DFT results

According to DFT-r2SCAN, the (101) CaLi3MgN4P surface in P21/m, monoclinic has a surface energy σ of 1.09 J m⁻². At the DFT-r2SCAN level, the (11-1) Lu8O11 surface in P-1, triclinic shows a surface energy σ of 1.09 J m⁻². At the DFT-r2SCAN level, the (001) Ca3Li4N6Si2 surface in C2/m, monoclinic shows a surface energy σ of 1.16 J m⁻². According to DFT-r2SCAN, the (01-12) Al6Fe2ScZr3 surface in R3m, rhombohedral has a surface energy σ of 1.71 J m⁻². According to DFT-r2SCAN, the (110) surface of Lu2Th(CN2)5 in Pmmm has a surface energy σ of 0.58 J m⁻². At the r2SCAN+rVV10 level, the (111) Co2GaSbTa2 surface in I-42d, tetragonal (no spin) (remark: may be polar) shows a surface energy σ of 2.75 J m⁻². At the DFT-r2SCAN level, the (118) Al3Ti surface in I4/mmm, tetragonal shows a surface energy σ of 1.55 J m⁻². According to DFT-r2SCAN, the (001) CuS3Ta surface in Pnma, orthorhombic has a surface energy σ of 0.18 J m⁻². According to DFT-r2SCAN, the (10-4) Cd7Hg8O16Pd surface in P21/c, monoclinic has a surface energy σ of 0.74 J m⁻². According to DFT-r2SCAN, the (1-10) surface of RbHg4In2Ga3Se6S6 in P1 has a surface energy σ of 0.29 J m⁻². At the r2SCAN+rVV10 level, the (01-12) Ba8Bi3Pt3 surface in R3, rhombohedral shows a surface energy σ of 0.56 J m⁻². At the DFT-r2SCAN level, the (010) Magnéli phase O15Ti8 surface shows a surface energy σ of 1.21 J m⁻². According to DFT-PBEsol, the (111) HfZn surface in Pm-3m, cubic has a surface energy σ of 2.13 J m⁻². At the DFT (LDA) level, the (0001) N4Pt2Ti5 surface in P-3m1, trigonal shows a surface energy σ of 1.43 J m⁻². At the DFT-r2SCAN level, the (11-20) Al7GaLa7O24Pb surface in R3, rhombohedral shows a surface energy σ of 1.45 J m⁻². At the r2SCAN+rVV10 level, the (0001) rhombohedral BS surface shows a surface energy σ of 0.15 J m⁻².